Computed values

According to DFT-r2SCAN, neutral antisite Te on the Ge sublattice (Te(Ge)) (next to 1 Se and 5 Te) in Ge4SeSn2Te5 (space group Pm) (48-atom cell) has a mean outward shift of the defect site's first shell of neighbours of 0.154 Å and a largest shift of a host atom of 0.417 Å.
At the DFT-r2SCAN level, a neutral Fe vacancy in Hf2Fe3Sn (space group P63/mmc) (36-atom cell) shows a mean outward shift of the defect site's first shell of neighbours of 0.007 Å and a largest shift of a host atom of 0.169 Å.
According to DFT-r2SCAN, a neutral Cs vacancy defect (Vac(Cs)) in CsF3Fe (space group Pm-3m) (35-atom cell) has a mean outward shift of the defect site's first shell of neighbours of 0.000 Å and a largest shift of a host atom of 0.098 Å.
At the DFT-r2SCAN level, a neutral Te vacancy defect (Vac(Te)) (next to 1 Cd, 2 Hg and 1 Zn) in ordered Cd0.125Hg0.375Zn0.5Te (space group Pmm2) (32-atom cell) shows a mean outward shift of the defect site's first shell of neighbours of -0.393 Å and a largest shift of a host atom of 0.925 Å.
According to DFT-r2SCAN, a neutral As vacancy (next to 3 Al, 1 As and 1 In) in InAlAs2 (space group Amm2) (48-atom cell) has a mean outward shift of the defect site's first shell of neighbours of 0.164 Å and a largest shift of a host atom of 0.663 Å.
At the DFT-r2SCAN level, a neutral Si vacancy defect (Vac(Si)) (site 2 of 2) in NiSi3Zr2 (space group Fmmm) (24-atom cell) shows a mean outward shift of the defect site's first shell of neighbours of -0.193 Å and a largest shift of a host atom of 0.217 Å.
At the DFT-r2SCAN level, neutral antisite Ni on the Cr sublattice (Ni(Cr)) in Cr2Ir9Ni (space group P4/mmm) (48-atom cell) (remark: doubtful) shows a mean outward shift of the defect site's first shell of neighbours of 0.002 Å and a largest shift of a host atom of 0.021 Å.
According to DFT-r2SCAN, a neutral Te vacancy defect (Vac(Te)) (site 1 of 7) in Be2Hg5Te7 (space group Cm) (42-atom cell) has a mean outward shift of the defect site's first shell of neighbours of 0.024 Å and a largest shift of a host atom of 3.686 Å.
According to DFT-r2SCAN, a neutral F vacancy defect (Vac(F)) in F6Hg2OZn2 (space group Fd-3m) (44-atom cell) has a mean outward shift of the defect site's first shell of neighbours of 0.106 Å and a largest shift of a host atom of 0.126 Å.
At the DFT-HSE06 level, neutral antisite Na on the K sublattice (Na(K)) (site 1 of 2) in GaI4K2Na (space group P2/m) (32-atom cell) shows a mean outward shift of the defect site's first shell of neighbours of -0.149 Å and a largest shift of a host atom of 0.171 Å.
At the DFT-r2SCAN level, a neutral Se vacancy defect (Vac(Se)) in CdSSe2Zn2 (space group I-4m2) (30-atom cell) shows a mean outward shift of the defect site's first shell of neighbours of -0.167 Å and a largest shift of a host atom of 0.724 Å.
According to DFT-r2SCAN, a neutral Ca vacancy defect (Vac(Ca)) (4-fold site) in Ca5F2N4Ta (space group Amm2) (36-atom cell) has a mean outward shift of the defect site's first shell of neighbours of 0.278 Å and a largest shift of a host atom of 0.532 Å.
According to DFT-r2SCAN, a neutral Mg vacancy defect (Vac(Mg)) (site 3 of 3) in CuMg3Pd (space group Cmcm) (30-atom cell) has a mean outward shift of the defect site's first shell of neighbours of -0.237 Å and a largest shift of a host atom of 0.287 Å.
According to DFT-r2SCAN, a neutral Hf vacancy defect (Vac(Hf)) (site 1 of 3) in Hf5N6Sc (space group C2/m) (36-atom cell) has a mean outward shift of the defect site's first shell of neighbours of 0.095 Å and a largest shift of a host atom of 0.121 Å.
At the DFT-r2SCAN level, a neutral As vacancy defect (Vac(As)) (site 1 of 2) in ordered AlAs0.8Sb0.2 (space group Imm2) (30-atom cell) shows a mean outward shift of the defect site's first shell of neighbours of -0.234 Å and a largest shift of a host atom of 0.549 Å.
At the DFT-r2SCAN level, a neutral Al vacancy defect (Vac(Al)) (site 1 of 4) in Ag2Al4MoNb (space group Pmm2) (32-atom cell) shows a mean outward shift of the defect site's first shell of neighbours of 0.009 Å and a largest shift of a host atom of 0.092 Å.